DFT results

At the PET-OMat-S (machine-learned potential) level, Pd4AuCu [P4/mmm, #123] shows a softest optical mode frequency at q = 0 (negative if unstable) of 60.89 cm^-1.
At the PET-OMat-S (machine-learned potential) level, Hf3FeRh2 [P4/mmm, #123] shows a softest optical mode frequency at q = 0 (negative if unstable) of 54.64 cm^-1.